First-principles data

[DFT (LDA)] BaW2O6 (space group C2/m) (remark: doubtful: it includes the strain energy of another functional's geometry): enthalpy of formation = -2.70 eV atom⁻¹
[AM05] MgHgO₂ (magnesium mercury oxide) (space group R3̄m): enthalpy of formation = -1.50 eV atom⁻¹
[DFT-PBEsol] TiIrRhAl₆ intermetallic (space group P4mm): enthalpy of formation = -0.45 eV atom⁻¹
[AM05] Ta₂Nb₂AsSb₃ (space group Pmm2) (remark: doubtful: it includes the strain energy of another functional's geometry): enthalpy of formation = -0.22 eV atom⁻¹
[r2SCAN+D3(BJ)-ATM] CaFe2O4-type SrIn₂O₄: enthalpy of formation = -2.29 eV atom⁻¹
[r2SCAN+D3(BJ)-ATM] Sr₂PtO₄ (strontium platinum oxide) (space group Cmmm): enthalpy of formation = -2.08 eV atom⁻¹
[SCAN+rVV10] HfWMo₂Te₈ (hafnium tungsten molybdenum telluride) (space group C2): enthalpy of formation = -0.25 eV atom⁻¹
[DFT-PBEsol] B3P2Sb (space group P3m1): enthalpy of formation = -0.03 eV atom⁻¹
[DFT-PBEsol] MoNi₂ intermetallic (space group P6/mmm): enthalpy of formation = -0.08 eV atom⁻¹
[DFT-PBEsol] LaPtAu2 (space group I4/mmm): enthalpy of formation = -0.64 eV atom⁻¹
[DFT (LDA)] Zr₃InN (zirconium indium nitride) (space group Pm3̄m) (remark: doubtful: it includes the strain energy of another functional's geometry): enthalpy of formation = -1.08 eV atom⁻¹
[DFT-PBEsol] CaSi₂Al₂ (space group P4/nmm): enthalpy of formation = -0.20 eV atom⁻¹
[r2SCAN+D4] Ag5Cu3 (space group P4/mmm): enthalpy of formation = 0.05 eV atom⁻¹
[DFT-HSE06] Ga₄P₃Bi (space group R3m) (remark: doubtful: it includes the strain energy of another functional's geometry): enthalpy of formation = -0.30 eV atom⁻¹
[MS-B86bl] MnFe₂In intermetallic (space group Fm3̄m) (remark: not the ground state): enthalpy of formation = 0.26 eV atom⁻¹
[DFT-r2SCAN] Ba₄Pd₄Te₃Se (space group Imm2): enthalpy of formation = -1.37 eV atom⁻¹